Calculated properties

Within HSE, Rb2CaSc2Te5 (space group R3m) is found to have a calculated bandgap of 0.94 eV. Within r2SCAN+rVV10, ordered SnTe0.5S0.5 (space group R-3m, rhombohedral) is found to have a net magnetization of 0.00 μB per atom. ZnO (space group P6222, hexagonal) was studied in HSE, where its calculated direct gap Eg^dir equals 2.50 eV. In the lab, ZnO (wurtzite, P63mc) shows a band gap of 3.37 eV. Within r2SCAN+U, Co2F7 (space group C2/c, monoclinic) is found to have an E_f of -1.84 eV/atom.